First-principles data

| Formula | Symmetry | System | Method | Remark | Isotropic component of the aluminum-27 hyperfine interaction [MHz] | Axial part b of the aluminum-27 hyperfine interaction (A∥ = A_iso + 2b) [MHz] |
|---|---|---|---|---|---|---|
| aluminum nitride | - | N monovacancy next to Hf substituting for Al (VN–HfAl), charge -1, spin 1/2, about C1 symmetry, nucleus: Al with 4 N at 1.87 to 1.90 Å, 3.32 Å from the atom with the most spin | PBEsol on HSE06 geometries | the isotropic part lacks core polarization | 10.5 | 0.68 |
| θ-alumina | C2/m, no. 12 | F substituting for O next to F substituting for O (FO–FO), charge +1, spin 1/2, on the O site with 3 Al at a mean 1.83 Å and the O site with 3 Al at a mean 1.79 Å, about C1 symmetry, nucleus: Al with 2 O at 1.76 to 1.77 Å and 2 F at 1.85 to 1.90 Å, with the most spin | DD-PBE0 on HSE06 geometries | this charge is never the stable one; the isotropic part lacks core polarization | 764 | 30.7 |